Calculated properties

(1 1 2) Be2SnGeP4 surface (space group I-4, #82)
functional: r2SCAN
remark: may be polar
surface formation energy: 1.12 J/m^2